Calculated properties

Formula & Space group & Case & Theory & Near-Fermi-level density of states (DOS, window half-width ≈ 0.4 eV) [states/eV per atom] \\
\hline
NbW3Se6Te2 & P3m1 & S substituting for Te (site 1 of 2), 1 in 8 & optB88-vdW & 0.272 \\
La$_3$CuN$_3$ & P4/mmm & neutral missing lanthanum atom (v$_\text{La}$) (6-fold site), supercell of 28 atoms & LDA & 0.178 \\